Within WC, LaRh2Ge2 [I4/mmm] is found to have a volume of 18.4 Å³/atom. Within DFT (r2SCAN), monoclinic Fr2Na3Br5 [C2/m, No. 12] is found to have a static dielectric constant of 6.3. monoclinic Lu4N2TeSSe [Cm, No. 8] was studied in vdW-DF-C09, where its hole mass (harmonic mean over directions) equals 0.375 m_e. Within DFT (PBEsol), triclinic MgCd2S2Se [P1, No. 1] (remark: doubtful: it relaxed to a cell whose proportions differ from the given one's by over 8%) is found to have a volume of 19.9 Å³/atom.